Calculated properties

## baddeleyite (ZrO$_{2}$), Pb$_{\mathrm{Zr}}$ center, lowest-energy configuration for each charge state
HSEsol results
remark: not checked against measurements
relaxation volume (charge +1, Fermi level at the valence band top): 4.0 Å³
relaxation volume (charge +1, Fermi level at the conduction band bottom): 5.1 Å³